First-principles data

Formula; System; Method; Remark; ⁶⁷Zn quadrupole coupling constant (C_Q) [MHz]
low-density amorphous InGaZnO4 (5.24 g/cm³); "Zn atom (bonded to 4 O; 2.81 Å from the defect) at interstitial H (charge -1; as H on metal; nearest metals Ga at 1.6 Å, Zn at 2.4 Å, Zn at 2.4 Å, Zn at 2.8 Å and In at 3.0 Å)"; LAK on r²SCAN geometries; "such values missed their lab check; a learned potential made the glass; usually not the lowest form at this charge"; 23.6